First-principles data

## ordered In0.5AlGa0.5O3 (R3, No. 146)
PBE+D3(BJ) results
remark: doubtful: it includes the strain energy of another functional's geometry
energy of mixing from InGa3O6 and InAl3O6 in the R3 structure: -1.437 meV/atom